r2SCAN shifted to the HSE06 gap with spin–orbit coupling run on Ba4Bi2O in I4/mmm finished: n(0) = 3.13, optical dielectric constant = 9.78, optical constant n at 589 nm = 3.35, Δn(λ → ∞) = 0.224, Δn(589 nm) = 0.312, direct absorption onset at α = 1 μm⁻¹ = 0.63 eV
r2SCAN+rVV10 run on In2Se in Cmcm finished: ρλ figure of merit along the worst transport axis = 43.4 ×10⁻¹⁶ Ω m²
r2SCAN+rVV10 shifted to the HSE06 gap run on Lu2SiAt2 in R-3m finished: n(0) = 3.41, optical dielectric constant = 11.7, optical constant n at 589 nm = 2.98, Δn(λ → ∞) = 0.746, Δn(589 nm) = 0.388, direct absorption onset at α = 1 μm⁻¹ = 1.05 eV
r2SCAN shifted to the HSE06 gap run on MnCr2Se3S in Cm finished: refractive index for 589 nm light polarised parallel to the b-axis = 4.11, refractive index (589 nm, 51° from c) = 4.31, refractive index at 589 nm in a direction 24° from the a axis = 4.38
r2SCAN+rVV10 run on Sc4HfSb5 in Immm finished: average imaginary part of the interband relative permittivity (800–2500 nm) = 12
r2SCAN run on Sc2PdGa in P4/mmm finished: NN Sc–Ga separation = 2.88 Å, NN Sc–Pd separation = 2.88 Å
r2SCAN+U+rVV10 run on CoSnF6·6H2O in P-1 finished: density of states effective mass for electrons = 0.57 m0, conduction band effective density of states Nc at 300 K = 1.1e+19 cm⁻³, ΔE to next CB (same spin) = 0.63 eV, exchange splitting between the conduction band minima of the two spin channels = 0.02 eV, valence band DOS mass = 13 m0, VB effective density of states at 300 K = 1.2e+21 cm⁻³
r2SCAN+rVV10 run on Na2CeThSe4 in P2/m finished: total magnetic moment per atom = 0.0 μ_B/atom
r2SCAN run on U3Fe2Si7 in Cmmm finished: Si 3p electron count per atom (filled states) = 2.5, silicon 3p band centre (filled states only, Fermi level at zero) = -3.54 eV
r2SCAN+U run on SrMgNi(PO4)2 in P-1 finished: ΔE_hull = 0.0 meV/atom, density = 3.94 g/cc
r2SCAN run on Fr2AmO3 in Cmc2_1 finished: density of states effective mass for electrons = 7.2 m0, conduction band effective density of states Nc at 300 K = 4.9e+20 cm⁻³, ΔE to next CB (same spin) = 0.39 eV, exchange splitting between the conduction band minima of the two spin channels = 1.61 eV, hole mass = 4.7 m0, valence band DOS mass = 6.9 m0
r2SCAN+rVV10 run on PbBiS2Br in P21/m finished: electron effective mass at 14° from the c axis = 0.23 m0, me* (14° from a*) = 0.39 m0, me* along b = 0.67 m0